Simulation summary

Ga₅InN₆ (space group No. 156), (0001) in-plane biaxial strain of +1% | r2SCAN | electron band mass 0.15 m_0
Ge₃Si₃N₈ (space group No. 174), (0001) in-plane biaxial strain of +3.6% | LDA | electron band mass 0.34 m_0
WSeS (space group No. 187) | PBE+D3(BJ) | electron band mass 0.56 m_0
cubic CsSnCl3 (space group Pm-3m) | PBE | electron band mass 0.14 m_0
BaSrTi₂O₆ (space group No. 99), (001) in-plane biaxial strain of -1.5% | rSCAN (remark: doubtful) | electron band mass 0.63 m_0
LaYO₃ (space group No. 156), (0001) in-plane biaxial strain of +1.2% | PW91 | electron band mass 1.03 m_0
rhombohedral BaTiO3 (space group R3m), +2.4% biaxial strain in the (0001) plane | vdW-DF-cx | electron band mass 1.83 m_0 [experiment: unstrained BaTiO3 (P4mm): electron mass 6.5 m_e]
Pb₂SnHf₃O₉ (space group No. 123) | PBE (remark: doubtful) | electron band mass 0.26 m_0
Cd₃Mg₃S₅Se (space group No. 156) | LDA | electron band mass 0.17 m_0
Al2PAs (space group Ima2) | r2SCAN | electron band mass 0.30 m_0
MgZnSe₂ (space group No. 8), +1.6% (100) biaxial strain, out-of-plane dimension fixed | r2SCAN | electron band mass 0.17 m_0
wurtzite CdS (space group No. 186) | PBEsol | electron band mass 0.12 m_0 [experiment: electron mass 0.2 m_e (0 K)]
Pb₂SSe (space group No. 12) | WC (remark: doubtful) | electron band mass 0.12 m_0
hexagonal LiO, +1% axial strain along [112̄0] at fixed cross-section | r2SCAN | electron band mass 0.88 m_0
Ta₃BiN₄O₄ (space group No. 8) | PBEsol | electron band mass 1.29 m_0
SnSiO₄ (space group No. 5) | PBEsol | electron band mass 0.62 m_0
HfZr₂O₆ (space group No. 71) | PBEsol | electron band mass 0.80 m_0
HfGeO₄ (space group No. 113), (001) in-plane biaxial strain of +2.4% | PBEsol | electron band mass 0.39 m_0
Cs₂Li₂TeSe₃ (space group No. 156), at a pressure of 0.5 GPa | WC | electron band mass 0.57 m_0
GeSi₃O₈ (space group No. 115) | PBEsol | electron band mass 0.59 m_0
Li₂ZrWO₆ (space group No. 146), (0001) in-plane biaxial strain of -0.5% | PBEsol (remark: doubtful: the result may have an error that comes from the set-up or the analysis) | electron band mass 1.25 m_0
WMoSe₄, 2D slab, uniaxial Δa/a0 = +2.25% at fixed transverse dimensions, with a the shortest lattice vector | GFN1-xTB (tight binding) | electron band mass 0.55 m_0
SnSi3C4 (space group P-43m), +0.8% uniaxial strain along [111] | PBE | electron band mass 0.55 m_0
Mg6CdZnO8 (space group P4/mmm), -1% uniaxial strain along [001] | PBEsol | electron band mass 0.27 m_0